{"compound": "La2PtAl(11-20) surface", "space_group": "R3m, #160", "system": "6.8 Å slab", "method": "r²SCAN+rVV10", "surface formation energy [J/m^2]": 1.26}
{"compound": "InAlAsSb(11-20) surface", "space_group": "P3m1, #156", "system": "6.5 Å slab", "method": "HSE06", "surface formation energy [J/m^2]": 0.48}
{"compound": "ZrCoNiSn", "space_group": "F-43m", "system": "(110) surface, 4.4 Å film", "method": "MACE-MPA-0 (machine-learned potential)", "surface formation energy [J/m^2]": 1.30}
{"compound": "Rh2ZnIn5(001) surface", "space_group": "P4_2/m, #84", "system": "10.7 Å slab", "method": "r²SCAN+rVV10", "surface formation energy [J/m^2]": 1.46}
{"compound": "D019 trititanium aluminide(10-10) surface", "system": "4.9 Å slab", "method": "r2SCAN", "surface formation energy [J/m^2]": 2.17}
{"compound": "Sc4Au3In", "space_group": "R-3m", "system": "(11-20) surface, 4.8 Å film", "method": "HSE06", "remark": "doubtful: it includes the strain energy of another functional's geometry", "surface formation energy [J/m^2]": 1.16}
{"compound": "Zr6C2N(001) surface", "space_group": "P4_2/mnm, #136", "system": "10.0 Å slab", "method": "HISS", "remark": "doubtful: it includes the strain energy of another functional's geometry", "surface formation energy [J/m^2]": 2.79}
{"compound": "Ag2V3S6Se(10-10) surface", "space_group": "P-62m, #189", "system": "9.4 Å slab", "method": "PBEsol", "surface formation energy [J/m^2]": 1.13}
{"compound": "CrB-type YGe(100) surface", "system": "4.2 Å slab", "method": "r²SCAN+rVV10", "remark": "doubtful: it includes the strain energy of another functional's geometry", "surface formation energy [J/m^2]": 1.68}
{"compound": "Fe2Co3Pt4(001) surface", "space_group": "C2/m, #12", "system": "7.5 Å slab", "method": "PBEsol", "surface formation energy [J/m^2]": 2.68}
{"compound": "Sc6RuGa2", "space_group": "P-62m", "system": "(10-10) surface, 13.2 Å film", "method": "PBEsol", "surface formation energy [J/m^2]": 1.38}
{"compound": "ZrMo3C2N2(010) surface", "space_group": "C2/m, #12", "system": "7.4 Å slab", "method": "HSE06", "remark": "doubtful: it includes the strain energy of another functional's geometry", "surface formation energy [J/m^2]": 2.73}
{"compound": "Ca4Pt3Ag(10-10) surface", "space_group": "R-3m, #166", "system": "7.1 Å slab", "method": "vdW-DF2", "remark": "doubtful: it includes the strain energy of another functional's geometry", "surface formation energy [J/m^2]": 0.72}
{"compound": "W7Ag", "space_group": "Cmmm", "system": "(100) surface, 7.9 Å film", "method": "HSE06", "remark": "doubtful: it includes the strain energy of another functional's geometry", "surface formation energy [J/m^2]": 3.63}
{"compound": "TaFeB(10-10) surface", "space_group": "P-62m, #189", "system": "15.3 Å slab", "method": "r2SCAN", "remark": "doubtful: it includes the strain energy of another functional's geometry", "surface formation energy [J/m^2]": 3.53}
{"compound": "Mn3Fe3Co(11-20) surface", "space_group": "R3m, #160", "system": "6.1 Å slab", "method": "PET-OMat-S (machine-learned potential)", "remark": "not the ground state", "surface formation energy [J/m^2]": 2.65}
{"compound": "SrIn8(100) surface", "space_group": "I4/mmm, #139", "system": "14.7 Å slab", "method": "HSE06", "remark": "doubtful: it includes the strain energy of another functional's geometry", "surface formation energy [J/m^2]": 0.40}
{"compound": "Sc2BiTe(11-20) surface", "space_group": "R-3m, #166", "system": "6.2 Å slab", "method": "r2SCAN", "surface formation energy [J/m^2]": 0.87}
{"compound": "PdNiGeSi", "space_group": "Pmn21", "system": "(100) surface, 8.3 Å film", "method": "PBEsol", "surface formation energy [J/m^2]": 1.58}
{"compound": "CrRh2Te4(110) surface", "space_group": "C2/m, #12", "system": "7.5 Å slab", "method": "r2SCAN", "surface formation energy [J/m^2]": 0.70}
{"compound": "PrSF", "space_group": "P4/nmm", "system": "(100) surface, 3.9 Å film", "method": "PBEsol+SOC", "surface formation energy [J/m^2]": 0.57}
{"compound": "Hf4CN(100) surface", "space_group": "I4_1md, #109", "system": "11.3 Å slab", "method": "BEEF-vdW", "remark": "doubtful: it includes the strain energy of another functional's geometry", "surface formation energy [J/m^2]": 2.37}
{"compound": "Au3Ag4", "space_group": "Immm", "system": "(010) surface, 4.1 Å film", "method": "r2SCAN", "surface formation energy [J/m^2]": 1.07}
{"compound": "RbZnI3(001) surface", "space_group": "C2/m, #12", "system": "5.8 Å slab", "method": "HSEsol", "remark": "doubtful: it includes the strain energy of another functional's geometry", "surface formation energy [J/m^2]": 0.04}
{"compound": "In2HfCl2Br4", "space_group": "C2/m", "system": "(001) surface, 6.0 Å film", "method": "PBEsol", "surface formation energy [J/m^2]": 0.05}
{"compound": "NbV4Mn5", "space_group": "P4/mmm", "system": "(101) surface, 8.5 Å film", "method": "r2SCAN", "surface formation energy [J/m^2]": 3.58}
{"compound": "Ba3AlN3(0001) surface", "space_group": "P6_3/m, #176", "system": "11.1 Å slab", "method": "PET-OMat-S (machine-learned potential)", "surface formation energy [J/m^2]": 0.35}
{"compound": "YPtAg(010) surface", "space_group": "Cmcm, #63", "system": "19.0 Å slab", "method": "PBEsol", "surface formation energy [J/m^2]": 1.58}
{"compound": "marcasite-type nickel diselenide(100) surface", "system": "12.1 Å slab", "method": "LDA", "remark": "doubtful: it includes the strain energy of another functional's geometry", "surface formation energy [J/m^2]": 0.98}
{"compound": "PdAu3Sn6(001) surface", "space_group": "P2_1/c, #14", "system": "14.4 Å slab", "method": "HSE06", "remark": "doubtful: it includes the strain energy of another functional's geometry", "surface formation energy [J/m^2]": 0.71}
{"compound": "Co4NiAl5(110) surface", "space_group": "P4/mmm, #123", "system": "8.0 Å slab", "method": "MEAM (force field)", "surface formation energy [J/m^2]": 1.66}
{"compound": "GaSiO3(11-20) surface", "space_group": "P-31m, #162", "system": "9.4 Å slab", "method": "PBEsol", "surface formation energy [J/m^2]": 1.22}